alpha-Al2O3 [R-3c], interstitial W, net spin 0 μB at charge +4 and 1 μB at charge +3
functional: DD-r²SCAN
remark: the same atoms are lower as another defect; a lower electronic state was found; one charge is never the lowest (negative U); the spin is unsure; it has rearranged away from the named sites; such barriers missed their lab check, and real ones can be far lower
classical barrier for hole capture at charge state +3 (configuration-coordinate diagram): 1.50 eV
hole capture barrier from Marcus theory (initial charge state +3): 1.40 eV

β-H elimination from adsorbed CpRu(CO)2(C2H5) to CpRu(CO)2(C2H4)* + H* on Ru(0001) precovered with 5.0 C2H5/nm², 1.59 nm² cell
functional: harmonic transition-state theory on rev-vdW-DF2
remark: this method missed its lab check on clean surfaces' barriers; the layer rearranges into a higher form than its reference, and a lower one may exist; the search may have missed a lower arrangement of the layer; any barrier to entering the layer is left out; may be too fast, as any rise to the separated fragments isn't counted
log10 γ (reaction probability per gas-phase collision with the surface, no blocking by the layer, 300 °C): -6.6

intermediate along the protonolysis pathway RuCl2(CO)3(g) + N2H4(g) → Ru(NH2NH)Cl(CO)3(g) + HCl(g), singlet, whose only reacting bonds are the old H-N and the new Ru-N
functional: ωB97M-V//ωB97X-D3(BJ)
remark: not checked against measurements
H_rel (298 K, separated reactants as zero): -114.7 kJ/mol

shorted thin-film capacitor of wurtzite-structured Al0.86B0.14N(0001) with Si-terminated NiSi2(111) as top and bottom electrodes, 8 cation planes thick, ordered alloy with zigzag chains of the rarer cation, fluorite-type NiSi2 strained to fit the film, abrupt single-domain model
functional: r²SCAN+rVV10
remark: not checked against measurements
lowest eigenvalue of the in-plane strain tensor of the electrode matched to the film (tension positive): 5.4 %
principal strain ε_max of the electrode constrained to the film lattice (negative if compressive): 5.8 %

amorphous InGaZnO_x (In/Ga/Zn molar ratio 4/2/3), O atom (of those within 4 Å) whose 1s level changes most at an O vacancy (charge 0)
functional: LAK with a full core hole on r²SCAN geometries
remark: such values missed their lab check; a learned potential made the glass; some sites may ionize in a larger cell; some sites include a lasting rearrangement of the glass
O K-edge XAS onset energy averaged over the 4 sites coordinated by 1 In, 1 Ga and 1 Zn (at a cross section of 0.25 Mb, broadened by 1 eV, aligned to the experimental ZnO peak): 531.54 eV
E_centroid (O K-edge XAS, 528–548 eV, 1 eV broadening, calibrated to expt. ZnO peak, avg. of 23 sites): 538.47 eV
center of gravity of the O K-edge absorption spectrum between 528 and 548 eV (broadened by 1 eV, calibrated against the measured peak of ZnO, lowest of 23 sites): 537.99 eV
normalized first moment of the O K-edge XAS over 528–548 eV (1 eV broadening, energy axis aligned to the experimental ZnO peak, highest of 23 sites): 538.97 eV
dispersion (1 s.d.) of oxygen K-edge X-ray absorption centroids across 23 sites: 0.25 eV
mean O K-edge centroid energy for O bonded to 2 In, 1 Ga and 1 Zn (3 sites, 528–548 eV window, 1 eV broadening, calibrated against the experimental ZnO peak): 538.56 eV

monoclinic ZrO2 [P2_1/c], niobium–hydrogen defect pair (Nb_{Zr}–H_{i}), charge -1, spin 1/2, about C1 symmetry, nucleus: O with 3 Zr at 2.13 to 2.23 Å and 1 Nb at 2.24 Å, 2.24 Å from the atom with the most spin
functional: DD-PBE0 on HSE06 geometries
¹⁷O isotropic hyperfine coupling constant: 0.61 MHz
¹⁷O anisotropic hfi parameter (A∥ − a)/2: -3.08 MHz
quadrupolar coupling constant χ of oxygen-17: -1.20 MHz
N↑ − N↓ in the atom's Voronoi cell: 0.027 electrons

a (101) superlattice of rutile TiO2 and SnO2, 3 and 1 cation planes in turn, stress-free
functional: PBEsol
remark: not checked against measurements; the rutile cell can't hold a distortion that may lower it
energy with respect to 0.75 rutile TiO2 + 0.25 rutile SnO2: 56.6 meV per formula unit

Zn2SnO4 [P4122], interstitial Ag
functional: r²SCAN with HSE06 band edges
remark: a lower state may be missing; less sure for a partly filled d or f shell; a charge may not be stable; an unsure finite-size correction; the carriers may be the host's own; the host's gap may be too narrow; the guest may have taken a host atom's site
(+4/+3) defect level above the top of the valence band: 0.25 eV
(+4/+3) defect level below the bottom of the conduction band: 3.02 eV

Si0.5Ge0.5(100) with Si–OH and Ge–H on every dimer, alternating sides along the dimer row, N atom (in C8H26N4Sn; bonded to H, 2 C and Sn; donating an H bond to O; N-C 1.46 Å, N-Sn 2.30 Å) of reacted Sn(NMe2)4 (turned into C8H26N4Sn (with H2 from the slab, on Ge)), coverage 0.82 per nm²
functional: PBEsol ΔSCF on r²SCAN+rVV10 geometries
remark: its lab check passed, but had no case like this; one random arrangement of the alloy; other products may be lower
N 1s binding energy (referenced to the vacuum level of the adsorbate-free surface, calibrated to one measured line): 403.89 eV

cubic GaP, gallium-site silver, net spin 1 μB at charge -1 and 0 μB at charge -2
functional: HISS
remark: from an extrapolated curve; such barriers missed their lab check, and real ones can be far lower
classical barrier for hole capture at charge state -2 (configuration-coordinate diagram): 1.20 eV

a free-standing (111) film of 8 cation layers cut from polar orthorhombic (Pca21) HfO2, polar axis c, with 4 × (O replaced by 2 F) on each face per 45 Å² cell
functional: PBEsol on r²SCAN+rVV10 geometries
remark: not checked against measurements; includes the effect of the field from its faces' net charge
excess energy normalised to surface area, averaged over both sides, taking the crystal and free HF and H2O at 0 K as zero: -0.764 J/m2
E_rel w.r.t. bulk monoclinic P21/c, HF(g) and H2O(g) at 0 K: -73.8 meV per cation

H-passivated Ge(001)-(2×1), reaction Ga(CH3)3(g) + H* → Ga(CH3)2* + CH4(g) (exchange with a surface group; the two bonds swap partners) at a surface Ge atom, 2.56 nm² cell
functional: r²SCAN+rVV10
remark: not checked against measurements
barrier height referenced to the adsorbed state: 0.85 eV
apparent barrier referenced to separated reactants: 0.38 eV
Eb,rev referenced to the adsorbed products: 1.71 eV
max(Ej − Ei) over all states i and later states j of the reaction path, including the desorbed state: 0.85 eV